a C dangling bond (backed by three Si, a C adatom over a second-layer C) near the interface of SiO2 on the polar faces of 4H-SiC (model 2), 0.4 Å into the amorphous SiO2 from interface 1, the Si face, (0001), of 4H-SiC against SiO2 / HISS (remark: one site in one model; one charge is only metastable; the same calculation in HSE06 missed its lab check) / transition level above valence band of 4H-SiC (0/-1): 3.91 eV